Computed values

Q: What does PBEsol give for adsorbed I* on the (111) facet of cubic copper (space group Fm-3m) (unreconstructed, with the A step (close-packed, with a square microfacet), on the vicinal (557) surface with terraces 12.4 Å wide, one I per 7.6 Å of step, with I in the terrace's middle, in an hcp hollow, bonded to 3 Cu of the terrace) (remark: not checked against measurements)?
A: The energy relative to its best terrace site is 0.04 eV.